Simulation summary

Compound & Case & Method & Remark & Result \\
\hline
low-density amorphous SiO$_2$ network & one H2O molecule, static, min.-energy site, 1 cell, d(center–nearest atom) = 2.82 Å in pristine glass, min. contact d(H···O) = 2.32 Å & r2SCAN+rVV10 & the glass is a bond-switching model & ω$_{harm}$ of the guest (highest mode, fixed host) 3860 cm-1; 2nd highest harmonic frequency from the guest-only partial Hessian 3750 cm-1; 3rd highest guest harmonic frequency in the frozen-host approximation 1590 cm-1; 4th highest harmonic frequency from the guest-only partial Hessian 370 cm-1; 5th highest harmonic frequency from the guest-only partial Hessian 270 cm-1; 6th highest harmonic frequency from the guest-only partial Hessian 240 cm-1 \\
porous OSG (SiCOH) network of composition Si$_{27}$C$_{18}$O$_{45}$H$_{54}$ with three Si atoms for every two methyl groups & one HF molecule, saddle point at a single cell's diffusion bottleneck, whose center is 2.25 Å from the closest atom of the guest-free glass, closest contact d(F–H) = 2.40 Å & r2SCAN+rVV10 & the glass is a bond-switching model; the top is approximate, as no saddle converged & ω$_{harm}$ of the guest (highest mode, fixed host) 4010 cm-1; 2nd highest harmonic frequency from the guest-only partial Hessian 320 cm-1; 3rd highest guest harmonic frequency in the frozen-host approximation 100 cm-1; 4th highest harmonic frequency from the guest-only partial Hessian 80 cm-1; 5th highest harmonic frequency from the guest-only partial Hessian 50 cm-1 \\